crystal	space group	system	theory	remark	isotropic hyperfine interaction with the ²⁹Si nucleus [MHz]	A_dip(²⁹Si) (A∥ = A_iso + 2A_dip) [MHz]
4H-SiC	P63mc	interstitial Ir, 4H polytype, charge 0, spin 1/2, about C1 symmetry, nucleus: Si with 4 C at 1.80 to 1.89 Å, 5.38 Å from the atom with the most spin	DD-PBE0 on HSE06 geometries	the isotropic part lacks core polarization	-14.1	-1.41
diamond cubic Si	Fd-3m	vacancy of Si next to interstitial Li, charge +1, spin 1, about C3v symmetry, nucleus: Si with 4 Si at 2.36 to 2.37 Å, 3.69 Å from the atom with the most spin, mean of 3 alike	HSE06	the isotropic part lacks core polarization	-11.2	-2.61
α-quartz SiO2	-	complex of substitutional Al on the Si site and substitutional Hf on the Si site, charge 0, spin 1/2, about C1 symmetry, nucleus: Si with 4 O at 1.60 to 1.62 Å, 5.46 Å from the atom with the most spin	HSE06	HSE06, which gave the structure, may spread the hole too far; the isotropic part lacks core polarization	0.76	-0.23
Si2N2O	Cmc21	Co on Si's site, charge 0, spin 5/2, about C1 symmetry, nucleus: Si with 1 O at 1.62 Å and 3 N at 1.71 to 1.73 Å, 2.98 Å from the atom with the most spin	HSE06	the isotropic part lacks core polarization	-1.22	-0.66